Computed values

r2SCAN run on Zn2AlBiO6 (R3), -1% biaxial strain in the (11-20) plane finished: ε(0) = 15
r2SCAN+D4 run on Ag3SO4F (P-43m) finished: ε(0) = 8
AM05 run on wurtzite CdS, under uniaxial strain of -1% in the [0001] direction (remark: doubtful) finished: ε(0) = 10 [experimental value: unstrained CdS (hexagonal, P63mc): static permittivity 8.9 (single crystal)]
PBEsol run on Al3GaO6 (Pc), -1% uniaxial strain along [010] finished: ε(0) = 13